We ran optB88-vdW//r²SCAN+rVV10 on the reaction Ru(tmm)(CO)3 → Ru(tmm)(CO)2* + CO (Ru(tmm)(CO)3 = tricarbonyl(trimethylenemethane)ruthenium) at a full inhibitor layer of phenylphosphonic acid (bound by PhPO3H2 + OH* → PC6H6O3* + H2O; 3.4 per nm²) on a-SiO₂ (4.1 OH/nm²) (slab cell with a surface area of 1.45 nm²) (remark: not checked against measurements; from a constrained structure, not a true saddle; one patch of a glass that a learned potential made; the slab has a lower form) and found that its ΔETS (vs. separated reactants) is 5.64 eV, its ETS − EIS, with the adsorbed state as initial state (IS) is 6.38 eV and its transition-state destabilization by the inhibitor (positive if raised), inhibited minus uninhibited surface at their respective best sites is 4.93 eV.

We ran rev-vdW-DF2//r²SCAN+rVV10 on the reaction O-H* + Ru(cymene)(chd) → O-Ru(chd)(cymene·H)* (Ru(cymene)(chd) = (1,3-cyclohexadiene)(p-cymene)ruthenium) on O-terminated TiN(111) with 1 ML O on the sites of the next N layer and H on 1/3 of the O atoms (slab cell with a surface area of 0.93 nm²) (remark: r2SCAN+rVV10 missed its lab check on barriers; from a constrained structure, not a true saddle) and found that its ΔETS (vs. separated reactants) is 0.22 eV.

We ran rev-vdW-DF2//r²SCAN+rVV10 on the reaction MoO2Cl2 → MoO2Cl* + Cl* at a full inhibitor layer of (dimethylamino)trimethylsilane (bound by SiMe3(NMe2) + H* → SiC3H9* + C2H7N; 3.1 per nm²) on hydroxylated (-111) surface of monoclinic HfO₂ with terminal and bridging OH coverages of 2.3 and 2.3 nm⁻², respectively (slab cell with a surface area of 1.31 nm²) (remark: not checked against measurements; the top may be a constrained point on the way into the layer; the top of the way in, as none of the reaction's own was located) and found that its ΔETS (vs. separated reactants) is 0.59 eV.

We ran r²SCAN+rVV10 on the reaction Ru(PhEt)(Et-chd) → Ru(Et-chd)* + PhEt* (Ru(PhEt)(Et-chd) = (1-ethyl-1,4-cyclohexadiene)(ethylbenzene)ruthenium) at a full inhibitor layer of 3-hexyne (bound by hexyne → C6H9* + ½ H2; 2.7 per nm²), less one molecule per cell, on clean Cu(111) (slab cell with a surface area of 1.48 nm²) (remark: not checked against measurements; from a constrained structure, not a true saddle; the inhibitors move aside, over an unknown barrier) and found that its ΔETS (vs. separated reactants) is -0.12 eV, its ETS − EIS, with the adsorbed state as initial state (IS) is 0.98 eV and its transition-state destabilization by the inhibitor (positive if raised), inhibited minus uninhibited surface at their respective best sites is 0.33 eV.

We ran rev-vdW-DF2//r²SCAN+rVV10 on the reaction Ru(tmm)(CO)3 → C7H5O3Ru* + H* (by C-H scission, on the surface's metal atoms; Ru(tmm)(CO)3 = tricarbonyl(trimethylenemethane)ruthenium) at a full inhibitor layer of (dimethylamino)trimethylsilane (bound by SiMe3(NMe2) → SiC3H9* + C2H6N*; 1.1 per nm²) on Ru(0001), with a quarter layer of O in hcp hollows (2×2) (1.76 nm² cell) (remark: not checked against measurements; the inhibitors move aside, over an unknown barrier) and found that its ΔETS (vs. separated reactants) is -0.87 eV, its ETS − EIS, with the adsorbed state as initial state (IS) is 0.66 eV and its transition-state destabilization by the inhibitor (positive if raised), inhibited minus uninhibited surface at their respective best sites is 0.76 eV.

We ran optB88-vdW//r²SCAN+rVV10 on the reaction Mo(cht)(CO)3 → Mo(cht)(CO)2* + CO* (Mo(cht)(CO)3 = tricarbonyl(cycloheptatriene)molybdenum) at a full inhibitor layer of ethanol (bound by EtOH → C2H5O* + ½ H2; 6.7 per nm²), less one molecule per cell, on clean W(110) (slab cell with a surface area of 1.48 nm²) (remark: not checked against measurements; a higher saddle may lie on the way; a spectator ligand has slipped on or left its metal; from a constrained structure, not a true saddle; the reference layer relaxed to a lower form) and found that its ΔETS (vs. separated reactants) is 1.96 eV, its ETS − EIS, with the adsorbed state as initial state (IS) is 2.48 eV and its transition-state destabilization by the inhibitor (positive if raised), inhibited minus uninhibited surface at their respective best sites is 6.78 eV.

We ran ωB97M-V//r²SCAN+rVV10 on the reaction N-H* + MoO2Cl2 → N-MoO2Cl* + HCl at a full inhibitor layer of octylphosphonic acid (bound by OctPO3H2 + NH2* → PC8H18O3* + NH3; 4.3 per nm²), less one molecule per cell, on amorphous Si₃N₄ with 4.3 NH₂ and 4.3 NH per 100 Å² of surface (slab cell with a surface area of 1.16 nm²) (remark: not checked against measurements; an unconfirmed saddle; its edge-sharing tetrahedra may be unusually reactive; one patch of a glass that a learned potential made; the reference layer relaxed to a lower form; the slab has a lower form) and found that its ΔETS (vs. separated reactants) is 0.75 eV and its ETS − EIS, with the adsorbed state as initial state (IS) is 1.34 eV.

When the reaction O-H* + HfCl4 → O-HfCl3* + HCl at a full inhibitor layer of butylphosphonic acid (bound by BuPO3H2 → PC4H10O3* + H*; 2.8 per nm²), less one molecule per cell, on w-CoO(0001) with a bridging OH density of 5.7 × 10¹⁴ cm⁻² (Co native oxide model) (slab cell with a surface area of 1.40 nm²) is calculated with rev-vdW-DF2//r²SCAN+rVV10 (remark: not checked against measurements; from a constrained structure, not a true saddle; this method nearly closes the oxide's gap), the ΔETS (vs. separated reactants) is -1.25 eV, the ETS − EIS, with the adsorbed state as initial state (IS) is 1.42 eV and the transition-state destabilization by the inhibitor (positive if raised), inhibited minus uninhibited surface at their respective best sites is 0.81 eV.